Simulation summary

compound & system & functional & remark & ionization potential (IP) [eV] \\
\hline
SnSb2Te4 & two-dimensional structure & DFT (PBEsol) & - & 4.86 \\
SnBiSbTe4 & two-dimensional structure & DFT (PBE) & - & 5.10 \\
GeBi2SeTe3 & two-dimensional structure & RPBE & doubtful & 4.38 \\
GeBi2STe3 & sheet & DFT (PBE) & doubtful & 5.22 \\
In3GaTe4 & sheet, -3% biaxial strain in its plane & HSE06 hybrid DFT & doubtful & 5.75 \\
Ga4Te2SeS & sheet, -1.2% biaxial strain in its plane & SCAN & doubtful & 5.45 \\
InGe2SbS5 & two-dimensional structure, +1.2% in-plane biaxial strain & DFT (PBE) & doubtful & 5.68 \\
molybdenum ditelluride (MoTe2) & two-dimensional structure & DFT (PBEsol) & - & 4.93 \\